Computed values

| Crystal | Symmetry | Theory | Energy separation between the two highest valence bands [eV] |
|---|---|---|---|
| barium monofluorophosphate | P21/c | r2SCAN meta-GGA | 0.00 |
| Tl2AgPSe4 | I-4 | r2SCAN+rVV10 | 0.67 |
| ordered Hg0.25Cd0.75Te | P-43m | r2SCAN+rVV10 | 0.00 |
| orthorhombic perovskite HoGaO3 | - | r2SCAN meta-GGA | 0.00 |
| InAl(BO3)2 | R-3 | r2SCAN meta-GGA | 0.00 |
| Na2Ag2CdCl6 | C2/m | r2SCAN meta-GGA | 0.02 |
| PtSiS | Pbca | r2SCAN meta-GGA | 0.00 |
| zinc-blende ZnPo | - | r2SCAN+rVV10 | 0.00 |
| SrHf(PO4)2 | C2/m | r2SCAN meta-GGA | 0.13 |
| Na4Y3InO8 | R-3m | r2SCAN meta-GGA | 0.00 |
| AgV3O8 | C2/m | r2SCAN meta-GGA | 0.65 |
| Sr2TbInS5 | Cmc21 | r2SCAN meta-GGA | 0.03 |
| Hf3Ni3Sb4 | I-43d | r2SCAN meta-GGA | 0.00 |
| NaCl-type thallium iodide | - | r2SCAN+rVV10 | 1.26 |
| Ti2GeO6 | Ibam | r2SCAN meta-GGA | 0.00 |
| Li5TiP3 | C2/c | r2SCAN meta-GGA | 0.02 |
| Ra2SrTi3O9 | Cmm2 | r2SCAN meta-GGA | 0.24 |
| Tl2BaNb2O7 | C2/m | r2SCAN+rVV10 | 0.15 |
| Cs3Ta2AsS11 | P21/c | r2SCAN+rVV10 | 0.00 |
| C16H8I2N2O2 | P21/c | r2SCAN+rVV10 | 0.00 |
| C10H12N6O | C2/c | r2SCAN+rVV10 | 0.55 |
| Cu2CdGeTe2S2 | C2 | r2SCAN meta-GGA | 0.04 |
| KUTaS6 | P312 | r2SCAN+rVV10 | 0.37 |
| Na5PS4F2 | Amm2 | r2SCAN meta-GGA | 0.29 |
| Ag2MgF4 | Cmmm | r2SCAN meta-GGA | 0.02 |
| lithium orthoniobate | Pmn21 | r2SCAN meta-GGA | 0.00 |
| monoclinic vaterite (calcium carbonate) | C2/c | r2SCAN meta-GGA | 0.00 |
| Bi2MgPtO6 | P21/c | r2SCAN meta-GGA | 0.00 |
| MgGaRhO4 | Imma | r2SCAN meta-GGA | 0.36 |
| C6H5O3N | P21/m | r2SCAN+rVV10 | 0.40 |
| ordered Rb2.5Li0.5Sb | P63/mmc | r2SCAN+rVV10 | 0.00 |
| BaZrTe3 | Pnma | r2SCAN+rVV10 | 0.00 |